| compound | symmetry | case | experimental value | functional | remark | result |
|---|---|---|---|---|---|---|
| triclinic Ti₂Sr₂Ba₂Se₇S | P1, #1 | - | - | HSE06 | - | density 4.434 g/cm³; mean distance to the nearest neighbour 2.583 Å; lattice constant a 7.028 Å; lattice constant b 7.107 Å; lattice constant c 8.918 Å; mean distance from S to its nearest neighbour 2.231 Å |
| rhombohedral Al₂PSb | R3m, #160 | P = 2 GPa | - | PBE0-1/3 | - | calculated band gap 2.0 eV |
| filled β-cristobalite-type CsTaN2 | Fd-3m | - | - | HSE06 | - | volume 22 Å³ per atom |
| rhombohedral Rb₂AuCl (rubidium gold chloride) | R3m, #160 | - | - | sX-LDA | - | calculated smallest direct gap 2.864 eV |
| alpha-quartz SiO₂ | P3₂21, #154 | uniaxial strain ∥ [0001]: +1.5%, transverse dimensions constant | unstrained SiO2 (quartz, P3121): band gap 9.0 eV (approximate) | r2SCAN | - | calculated band gap 6.5 eV |
| orthorhombic Sn₂S₃Se | Pmn2₁, #31 | - | - | r²SCAN+D3(BJ) | - | lattice constant a 3.701 Å; lattice constant b 6.404 Å; lattice constant c 12.12 Å; density 4.771 g/cm³; mean distance to the nearest neighbour 2.592 Å; mean distance from Se to its 3 nearest neighbours 2.677 Å |
| rhombohedral Sr₃Bi₂Se₆ (strontium bismuth selenide) | R3̄m, #166 | - | - | MACE-MPA-0+D3(BJ) (machine-learned potential) | - | shear modulus (Hill average) 23.69 GPa; Young's modulus (Hill average) 60.09 GPa; elastic constant C11 79.65 GPa; elastic constant C12 24.51 GPa; elastic constant C13 30.07 GPa; elastic constant C33 61.79 GPa |
| tetragonal intermetallic Pd₃Au | I4/mmm, #139 | -0.75% (100) biaxial strain | - | HSE06 | - | lowest optical phonon at the zone centre (negative if imaginary) 116.6 cm⁻¹ |
| tetragonal ZnK₂MgH₄F₂ | I4/mmm, #139 | - | - | MS-PBEl | - | volume 13 Å³ per atom |
| Ta2Ga | I4/mmm | - | - | N12 | - | formation energy -0.2 eV per atom |
| tetragonal intermetallic HfNi₂Cu | I4̄m2, #119 | - | - | PBEsol | - | resistivity at 300 K 7 μΩ cm |
| orthorhombic Cs₂PdO₂ (cesium palladium oxide) | Cmc2₁, #36 | - | - | MACE-MPA-0 (machine-learned potential) | - | shear modulus (Hill average) 13.19 GPa; Young's modulus (Hill average) 36.32 GPa; Poisson's ratio (Hill average) 0.377; longitudinal speed of sound in a polycrystal 3.324 km/s; transverse speed of sound in a polycrystal 1.476 km/s; elastic Debye temperature 176.5 K |
| herzenbergite (SnS) | - | - | - | HSE06 | - | lowest optical phonon at the zone centre (negative if imaginary) 38.13 cm⁻¹ |
| cubic Zr₃AuN (zirconium gold nitride) | Pm3̄m, #221 | - | - | PBEsol | - | volume 17 Å³ per atom |
| ilmenite NbLiO₃ | - | shear strain of +3% between the [11̄00] and [112̄0] directions | - | PET-OMat-S (machine-learned potential) | - | energy relative to the unstrained cell 1.611 meV/atom; shear stress 1.464 GPa |
| orthorhombic AlGa₃PAs₃ | Pmm2, #25 | -0.75% strain applied along the [010] axis | - | r2SCAN | - | calculated band gap 1.5 eV |
| cubic Cu₃AsS₄ | P4̄3m, #215 | +2% strain applied along the [110] axis | - | PBEsol | without LO-TO splitting | highest zone-center phonon frequency 328 cm⁻¹ |
| tetragonal intermetallic LaScGa₂ | P4/mmm, #123 | - | - | PBEsol | - | bulk modulus 70 GPa |
| tetragonal intermetallic Au₂AgGa | P4/mmm, #123 | - | - | PBEsol | without LO-TO splitting | highest zone-center phonon frequency 155 cm⁻¹ |
| NaBiHf2O6 | Imm2 | -1% uniaxial strain along [001] | - | r2SCAN | - | energy relative to the unstrained cell 0.738 meV/atom; uniaxial stress, positive in tension -1.785 GPa |
| tetragonal intermetallic TaRhAuMn | I4̄m2, #119 | constrained to the TaRhNiMn lattice | - | optB88-vdW | - | net magnetic moment 0.0 μB per atom |
| tetragonal intermetallic AlLaPt | P4/nmm, #129 | - | - | r2SCAN | - | density 9.013 g/cm³; mean distance to the nearest neighbour 2.805 Å; lattice constant a 4.320 Å; lattice constant c 7.128 Å; mean distance from the Al site to its 8 nearest neighbours 2.829 Å |
| orthorhombic Mg₃HgSTe₃ | Amm2, #38 | - | - | r²SCAN+rVV10 | - | mean electron effective mass 0.15 electron masses |
| rhombohedral V₅Si (vanadium silicide) | R3̄m, #166 | - | - | SevenNet-0 (machine-learned potential) | - | formation energy -0.1 eV per atom |
| MnFeAl2 | P4/mmm | +1% biaxial strain in the (100) plane | - | r²SCAN-L | - | density of states within about 0.2 eV of the Fermi level 0.675 states/eV per atom; mean Fermi velocity 2.785 10⁵ m/s; spin polarisation near the Fermi level -57.89 %; largest spin moment on one atom 2.376 μB |
| trigonal intermetallic RhPt₂ | P3̄m1, #164 | - | - | LAK | - | volume 16 Å³ per atom |
| Zn2Ni3Si | R-3m | - | - | LDA | - | density of states within about 0.2 eV of the Fermi level 0.340 states/eV per atom |
| triclinic intermetallic ZrTi₄Mn | P1̄, #2 | - | - | PET-OMat-S (machine-learned potential) | - | volume 17 Å³ per atom |
| trigonal AlSCl | P3m1, #156 | uniaxial strain ∥ [11̄00]: +1.5%, transverse dimensions constant | - | HSE06+D3 | - | calculated band gap 4.9 eV |
| AgH4MoNO4 | I-4 | - | - | HSE06+D3 | doubtful: two programs disagree under rVV10 | lattice constant a 7.083 Å |
| monoclinic intermetallic SrCa₂Ag₂Zn | C2/m, #12 | - | - | PET-OMAD-S (machine-learned potential) | - | volume 25 Å³ per atom |
| trigonal Cd₃Zn₃Se₂Te₄ | P3m1, #156 | - | - | PBEsol | - | formation energy -0.4 eV per atom |